DFT results

Mo(110)-(2×1) with 0.5 ML of O in threefold hollow sites, surface Mo atom (bonded to H, O and 10 Mo; 1.2 Å below the adsorbate-free surface's top heavy atom) beside reacted CF3COOH (split into C2F3O2 (on Mo) and H (on Mo)), adsorbate coverage of 0.89 per nm²; r²SCAN on r²SCAN+rVV10 geometries (remark: other products may be lower); ground-state Bader charge of Mo 0.49 e; Bader charge on core-ionised Mo, counting the hole's positive charge 0.04 e